Calculated properties

Crystal	Symmetry	Method	Calculated band gap [eV]
InGeSbO6	No. 150	r²SCAN+rVV10	2.4
Mg2NiO4	No. 91	hybrid DFT (HSE06)	3.2
CuSi2N3	Cmc21	r²SCAN+rVV10	2.1
Ti4W2O	No. 227	DFT (r2SCAN)	0.0